DFT results

- AlCl3 adsorbed on dried amorphous SiO2, with strained, exposed Si and 1.4 free OH per nm², coverage 0.69 per nm², intact: r2SCAN+rVV10 (remark: this method missed its lab check; one small patch, and a learned potential made the glass; counts from the monomer, though the vapour can be largely dimers; the surface is metastable, as it has a lower form; at best metastable, as a reacted form is lower in r2SCAN+rVV10) adsorbate binding energy E_b (more negative = stronger binding) -1.60 eV
- Hf(NMe2)4 adsorbed on bare monoclinic HfO2(-111), coverage 0.76 per nm², intact: RPA@PBEsol//r2SCAN+rVV10 (remark: not checked against measurements) adsorbate binding energy E_b (more negative = stronger binding) -3.56 eV
- SiF2 on an otherwise clean Mo(110) surface, coverage 0.89 per nm², intact: r2SCAN+rVV10 (remark: this method missed its lab check) adsorbate binding energy E_b (more negative = stronger binding) -2.89 eV
- imidazole adsorbed on Si(100)-(2×1), with one H on each dimer atom, coverage 0.85 per nm², intact: rev-vdW-DF2//r2SCAN+rVV10 (remark: not checked against measurements) adsorbate binding energy E_b (more negative = stronger binding) -0.30 eV